DFT results

r2SCAN+D3(BJ) gives In3PAsSb (Imm2) a v_t (polycrystal) of 2.253 km s⁻¹ and a Debye temperature derived from elastic moduli of 243.1 K.